1. Y3CuO (#63): DFT-PBEsol energy of formation -1.31 eV per atom
2. LaYPd6 (P4/mmm), Ta substituting for Y, 1 in 4: PET-OMAD-S (machine-learned potential) substitution energy 0.99 eV
3. Pt2Te3 (R-3m), S substituting for Te (site 1 of 3), 4.17% S: DFT-r2SCAN lattice constant a 4.003 Å, lattice constant c 53.43 Å, mean distance from the doped site to its 3 nearest neighbours 2.509 Å, change in volume per atom -0.852 %
4. zirconium tungstate (ZrW2O8) (#31), neutral W-on-Zr antisite, pure-element reservoirs, 44-atom supercell: r²SCAN+rVV10 defect formation energy 5.94 eV
5. CuTi4InSe8 (#119), neutral Se-site vacancy (next to 1 Cu and 3 Ti), supercell of 28 atoms: PBEsol+DMFT largest lasting moment of a d shell in the paramagnet 0.601 μB, largest instantaneous moment of a d shell 1.619 μB
6. CsAlSe2 (#40), Cd incorporated on the Al sublattice, 1/8 substitution: DFT-HSE06 (remark: doubtful: the run may have ended in a false, metastable or unconverged electronic or spin state) theoretical widest gap near the Fermi level 3.064 eV, largest spin moment on one atom 0.223 μB
7. Y6Ge2BiTe3 (#12), neutral Bi-on-Ge antisite, supercell of 36 atoms: DFT-r2SCAN density of states within about 0.4 eV of the Fermi level 0.263 states/eV per atom
8. CoRu2PtNi3 (#44): PET-OMat-S (machine-learned potential) shear modulus (Hill average) 104.1 GPa, Young's modulus (Hill average) 269.4 GPa, highest zone-centre vibration of the computed cell 256.5 cm⁻¹, energy of mixing from CoPt3Ni3 and CoRu3Ni3 in the Imm2 structure 24.22 meV/atom, Poisson's ratio (Hill average) 0.294, longitudinal speed of sound in a polycrystal 5.436 km/s
9. Al5P3Sb2 (#44), neutral Sb self-interstitial, pure-element reservoirs, 50-atom supercell: mBEEF (remark: doubtful: it includes the strain energy of another functional's geometry) defect formation energy 4.13 eV
10. Ca3Gd4O9 (#146): DFT-r2SCAN largest spin moment on one atom 6.907 μB
11. LaY3S6 (P21/m): DFT-r2SCAN energy of formation -2.48 eV per atom
12. TiVCrMn (#99): r²SCAN+rVV10 density of states within about 0.4 eV of the Fermi level 1.090 states/eV per atom